[LDA] perovskite-type SrZrO3, (001) layer biaxially strained by -2%, P21/m space group, pseudocubic a axis no longer than b (remark: the same calculation in r2SCAN+rVV10 missed its lab check; r2SCAN+rVV10 missed a lab check of how strain shifts anatase's soft mode): a-axis soft-mode frequency = 155 cm^-1, soft-mode frequency (E ∥ b) = 124 cm^-1, c-axis soft-mode frequency = 155 cm^-1, proportion of the ionic dielectric response along a arising from the soft phonon = 0.18, proportion of the ionic dielectric response along b arising from the soft phonon = 0.13, soft-mode fraction of the ionic dielectric constant along c = 0.21
[r2SCAN] InGaZnO4 quenched into the amorphous state at 3 K ps⁻¹, 11 non-hydroxyl O atoms (those within 4 Å of the defect) at interstitial H (charge +1; as a hydroxyl; nearest metals Zn at 2.4 Å, In at 2.6 Å, In at 2.7 Å, Zn at 2.9 Å and Zn at 3.0 Å) (remark: not checked against measurements; a learned potential made the glass; without the cell's charged background, about 0.2 eV higher per unit of positive charge): average initial-state O 1s core-level binding energy shift relative to the same atoms in the defect-free structure = 0.07 eV
[RPBE//r2SCAN+rVV10] pristine Ru(0001), reaction MoOF4 → MoOF3* + F*, 1.01 nm² of surface per supercell (remark: not checked against measurements): energy change of reaction from isolated reactants to adsorbed products = -0.52 eV
[RPBE] pseudomorphic Au on Mg(0001) (remark: the same calculation in r2SCAN+rVV10 missed its lab check on wetting): layer 1 addition energy per atom, relative to the equilibrium bulk metal (negative: wets) = -0.43 eV, incremental formation energy per atom of layer 2 vs. unstrained bulk metal = 0.18 eV, incremental formation energy per atom of layer 3 vs. unstrained bulk metal = 0.10 eV, change in surface free energy from the first ML at 0 K, with the metal chemical potential set to the bulk metal = -0.76 J/m², average energy per atom to desorb the whole first monolayer as free atoms = 2.88 eV, overlayer-to-subsurface energy difference per atom, E_sub − E_surf, for the first ML capped by one substrate layer = -0.34 eV
[r2SCAN+rVV10] hydroxylated (-111) face of monoclinic-phase HfO2 bearing 2.3 terminal and 2.3 bridging OH groups per square nanometer, N atom (in C12H30HfN3; bonded to 2 C and Hf) of the adsorbed product of the step O-H* + Hf(NEt2)4 → O-Hf(NEt2)3* + HNEt2, adsorption density 0.76 nm⁻² (remark: the product may have lower forms): shortest N-C bond distance = 1.46 Å, longest N-C bond distance = 1.47 Å, d(N–Hf) = 2.06 Å, vertical offset Δz from the highest non-H atom of the pre-adsorption surface = 2.8 Å
[ωB97X-D3(BJ)] gaseous TiF, name: titanium monofluoride: E_ZPE = 0.041 eV, harmonic vibrational frequency = 659 cm^-1
[harmonic transition-state theory on optB88-vdW//rev-vdW-DF2] reaction W((CH3)3CN)2(N(CH3)2)2* → W((CH3)3CN)2(CH3NCH2)(N(CH3)2)* + H* on Si-terminated tetragonal WSi2(112) (remark: the same calculation in rev-vdW-DF2 missed its lab check on barriers): log10 k_fwd (s⁻¹) at 200 °C = -4.6, log10 k_fwd (s⁻¹) at 300 °C = -1.5, log10 k_fwd (s⁻¹) at 400 °C = 0.8, log10 kb (s⁻¹ per site, unit coverages) at 300 °C = -5.9, log10 of the reactive sticking coefficient at 300 °C = -0.5
[B3LYP-D4/C-PCM] second transition state in the aqueous cleavage of the Si-O bond of Si(CH3)2F-OSiH3 (a cluster model of a low-k organosilicate) by water, 3 further explicit waters, in pure water, associative path; at this point: Si-O breaks and H transfer: Si–O_LG distance (LG: leaving group) = 1.954 Å, imaginary frequency magnitude = 294 cm^-1